DFT results

[GGA-PBEsol] trigonal Sn2Sb2Te5 (P-3m1, trigonal): calculated energy band gap = 0.2 eV
[r²SCAN] rhombohedral Ta2W3Ru2 (R-3m, rhombohedral): calculated energy band gap = 0.0 eV
[HSE] hexagonal Cs3BO3 (P6_3/m, hexagonal): calculated energy band gap = 2.0 eV
[HSE06+D3] trigonal Zr2PtS6 (P-3m1, trigonal), +2% uniaxial strain along [1-100]: calculated energy band gap = 1.3 eV
[SCAN] orthorhombic Si2Te (Cmcm, orthorhombic), at 4 GPa: calculated energy band gap = 0.0 eV
[HSE] tetragonal ZnO (I4/m, tetragonal): calculated energy band gap = 2.8 eV [measured: ZnO (hexagonal): band gap 3.3 eV (298 K, direct, approximate)]
[r²SCAN] hexagonal Nb4AlGeC2 (P-6m2, hexagonal): calculated energy band gap = 0.0 eV
[AK13] 2H-SiC (P6_3mc, hexagonal), +3% shear strain between [1-100] and [0001]: calculated energy band gap = 3.3 eV [measured: unstrained SiC (2H, P63mc): band gap 3.3 eV]
[DD-RSH-CAM] RbKTeSe (P3m1): calculated energy band gap = 2.3 eV
[DD-RSH-CAM] Cu2ZnSiS4 (Pc), -2% uniaxial strain along [100]: calculated energy band gap = 3.8 eV [measured: unstrained Cu2ZnSiS4 (orthorhombic, wurtzite-derived, Pmn21): band gap 3.04 eV]
[r²SCAN] trigonal SrZnCdF6 (P312, trigonal), +1% biaxial strain in the (0001) plane: calculated energy band gap = 4.8 eV
[WC] rhombohedral LiFeSn2O6 (R3, rhombohedral) (remark: not the ground state): calculated energy band gap = 0.8 eV
[SOGGA] orthorhombic In3AlP2Sb2 (Pmm2, orthorhombic), on the lattice of In3AlP2As2: calculated energy band gap = 0.4 eV
[HSE06+D3] SrCaI3Br (C2/m): calculated energy band gap = 4.9 eV
[N12-SX] cubic Na3Sb, +2.25% biaxial strain in the (001) plane: calculated energy band gap = 0.8 eV [measured: Na3Sb (hexagonal, Na3As type, P63/mmc): band gap 1.1 eV (n-type)]
[rVV10] trigonal Mo5S2Se6Te2 (P3m1, trigonal): calculated energy band gap = 0.0 eV
[HSEsol+SOC] cubic V3In (Pm-3n, cubic), at 6 GPa: calculated energy band gap = 0.0 eV [measured: V3In (A15, Pm-3n) at ambient pressure: band gap 0 eV (a metal, no gap)]
[HISS] rhombohedral PtNi3 (R-3m, rhombohedral): calculated energy band gap = 0.0 eV
[optB88-vdW] CH3Cl (Cmc21): calculated energy band gap = 5.4 eV
[vdW-DF-cx] tetragonal Cu3Sc (I4/mmm, tetragonal): calculated energy band gap = 0.0 eV
[r²SCAN] AgRhSe2 (R-3m) (remark: doubtful: the gap is so narrow that the bands may be crossed or inverted): calculated energy band gap = 0.0 eV
[HSEsol] orthorhombic TeO2 (Fdd2, orthorhombic), +2% uniaxial strain along [010]: calculated energy band gap = 4.4 eV [measured: unstrained TeO2 (α, P41212): optical gap 3.75 eV]
[vdW-DF3-opt1] cubic Pd3Cd (Pm-3m, cubic): calculated energy band gap = 0.0 eV
[GGA-PBEsol] cubic Mg4Te3Se (Pm-3m, cubic): calculated energy band gap = 0.4 eV